Computed values

According to PET-OMat-S (machine-learned potential), IrNi₅Cu₄ [P4/mmm] (remark: without LO-TO splitting) has a highest phonon wavenumber at q = 0 (without LO–TO splitting) of 277 cm-1.
At the SevenNet-0 (machine-learned potential) level, NiSb₂O₆ [Cmmm] (remark: without LO-TO splitting) shows a highest phonon wavenumber at q = 0 (without LO–TO splitting) of 715 cm-1.
At the Stillinger-Weber (force field) level, ordered Cd₀.₁₂₅Zn₀.₈₇₅S₀.₈₇₅Se₀.₁₂₅ [P3m1] (remark: without LO-TO splitting) shows a highest phonon wavenumber at q = 0 (without LO–TO splitting) of 465 cm-1.
According to PET-OMat-S (machine-learned potential), NiZnAs [P4/nmm] (remark: without LO-TO splitting) has a highest phonon wavenumber at q = 0 (without LO–TO splitting) of 239 cm-1.
At the rVV10 level, C₃₀H₃₂N₂O₂ [P1̄] (at 3 GPa) (remark: doubtful: the cell isn't fully relaxed; without LO-TO splitting) shows a highest phonon wavenumber at q = 0 (without LO–TO splitting) of 3131 cm-1.
According to PET-OMAD-S (machine-learned potential), Ag₂Si₃ [P6₃/mmc] (remark: without LO-TO splitting) has a highest phonon wavenumber at q = 0 (without LO–TO splitting) of 423 cm-1.
At the r2SCAN+D3(BJ) level, Na₂H₁₁PO₈ [Pmn2₁] (+1.5% uniaxial strain along [100]) (remark: without LO-TO splitting) shows a highest phonon wavenumber at q = 0 (without LO–TO splitting) of 3590 cm-1.
According to r2SCAN, CeSi₂ [I4₁/amd] (remark: without LO-TO splitting) has a highest phonon wavenumber at q = 0 (without LO–TO splitting) of 418 cm-1.
At the PET-OMat-S (machine-learned potential) level, ordered MnAl₀.₅Ga₀.₅ [P4/mmm] (remark: without LO-TO splitting) shows a highest phonon wavenumber at q = 0 (without LO–TO splitting) of 342 cm-1.
At the MACE-MPA-0 (machine-learned potential) level, BaSr₂MgBi₂O [I4mm] (remark: without LO-TO splitting) shows a highest phonon wavenumber at q = 0 (without LO–TO splitting) of 376 cm-1.
At the SevenNet-l3i5 (machine-learned potential) level, CoCu₃Ni₄ [P4/mmm] (remark: without LO-TO splitting) shows a highest phonon wavenumber at q = 0 (without LO–TO splitting) of 311 cm-1.
At the CHGNet 0.3.0+D3(BJ) (machine-learned potential) level, C4H21NO6 [P21/m] (at 1 GPa) (remark: without LO-TO splitting) shows a highest phonon wavenumber at q = 0 (without LO–TO splitting) of 3230 cm-1.